According to PBEsol, Ru2Ni (P-62m, hexagonal) (remark: without LO-TO splitting) has a top zone-centre optical mode of 273 cm-1.